Simulation summary

When W5As4 in #87 (same cell size and shape as W5P4) is calculated with PBEsol, the mean density of states in a window of roughly ±0.2 eV centred on E_F is 0.374 states/eV per atom.

We ran LDA on YPtPdIn in #186 (remark: doubtful: it includes the strain energy of another functional's geometry) and found that its enthalpy of formation is -0.94 eV per atom.

We ran PBEsol on AuSnSb in P3m1 and found that its mean density of states in a window of roughly ±0.2 eV centred on E_F is 0.437 states/eV per atom, its mean Fermi speed is 11.14 10⁵ m/s, its isotropic shear modulus μ (Hill approximation) is 16.14 GPa, its Hill Young's modulus E_H is 44.59 GPa, its Poisson's ratio (Hill) is 0.382 and its polycrystalline longitudinal sound velocity is 2.917 km/s.

When SrAu2BiF8 in #2 is calculated with r2SCAN, the mean density of states in a window of roughly ±0.4 eV centred on E_F is 0.433 states/eV per atom.

When SrBi2O4 in #12 (-3% biaxial (100) strain at constant perpendicular cell length) is calculated with rev-vdW-DF2, the electron effective mass m* is 0.51 m_e.

When TiV5C4 in #83 is calculated with PBEsol, the enthalpy of formation is -0.46 eV per atom.

We ran HSE06 on TiRh7 in Fm-3m (+2% biaxial strain in the (110) plane) (remark: doubtful: the k-mesh, or the interpolation on it, may be too coarse) and found that its mean density of states in a window of roughly ±0.2 eV centred on E_F is 0.828 states/eV per atom.

When Sr3ZrFe2O9 in P4/mmm is calculated with HSE06, the highest spin magnetic moment among all atomic sites is 3.720 μ_B.